{"compound": "orthorhombic NaScGeS₄", "space_group": "Pnma", "method": "G0W0@r2SCAN", "theoretical Eg,dir − Eg (G0W0, no excitonic effects) [eV]": 0.07}